First-principles data

Calculations on monoclinic MnPtSe2S2 (space group P21/m) (superlattice with a 2 + 2 repeat) with rev-vdW-DF2 yield a largest spin moment on one atom of 2.763 μB.